Crystal & Space group & Case & Functional & Remark & Result \\
\hline
CsAgHfTe$_{3}$ & P2$_{1}$/m & hafnium-on-silver antisite & r2SCAN+rVV10 with HSE06 band edges & - & no. of unpaired e⁻ (charge +2) 1; no. of unpaired e⁻ (charge +1) 2; no. of unpaired e⁻ (charge 0) 1 \\
Rb$_{2}$In$_{2}$(Te$_{4}$O$_{10}$)(TeO$_{3}$)$_{2}$ & P$\bar{1}$ & nitrogen at the oxygen position, Wyckoff site 2i, x = 0.23, y = 0.57, z = 0.73 & r2SCAN with HSE06 band edges & - & no. of unpaired e⁻ (charge +3) 2; no. of unpaired e⁻ (charge +2) 1; no. of unpaired e⁻ (charge +1) 0.00; no. of unpaired e⁻ (charge 0) 1; no. of unpaired e⁻ (charge -1) 0.00 \\
InGaS$_{3}$ & Cmc2$_{1}$ & indium vacancy & r2SCAN+rVV10 with HSE06 band edges & further charges may be stable & no. of unpaired e⁻ (charge +3) 0.00; no. of unpaired e⁻ (charge +2) 1; no. of unpaired e⁻ (charge +1) 0.00; no. of unpaired e⁻ (charge -1) 0.00; no. of unpaired e⁻ (charge -2) 1; no. of unpaired e⁻ (charge -3) 0.00 \\
chalcopyrite silver indium telluride & - & tellurium vacancy & r2SCAN+rVV10 with HSE06 band edges & - & no. of unpaired e⁻ (charge +2) 0.00; no. of unpaired e⁻ (charge 0) 0.00; no. of unpaired e⁻ (charge -1) 1; no. of unpaired e⁻ (charge -2) 0.00 \\
CuAu-ordered GaSb$_{0.5}$As$_{0.5}$ & - & antimony-on-gallium antisite & r2SCAN+rVV10 with HSE06 band edges & further charges may be stable & no. of unpaired e⁻ (charge +2) 0.00; no. of unpaired e⁻ (charge +1) 1; no. of unpaired e⁻ (charge 0) 0.00 \\
SrGeTeO$_{6}$ & P312 & lanthanum at the strontium position & r2SCAN with HSE06 band edges & further charges may be stable & no. of unpaired e⁻ (charge +1) 0.00; no. of unpaired e⁻ (charge 0) 1 \\
alpha-NbO2 & I41/a & O vacancy, site 16f at 0.12 0.01 0.26 & r2SCAN with HSE06 band edges & further charges may be stable; The perfect crystal gains by a distortion that a defect or a carrier set off in another calculation, so it is probably unstable at 0 K, and these numbers are for the undistorted form & no. of unpaired e⁻ (charge +2) 0.00; no. of unpaired e⁻ (charge +1) 1; no. of unpaired e⁻ (charge 0) 0.00; no. of unpaired e⁻ (charge -1) 1 \\
orthorhombic silver indium sulfide & - & indium vacancy & r2SCAN with HSE06 band edges & further charges may be stable & no. of unpaired e⁻ (charge -3) 0.00 \\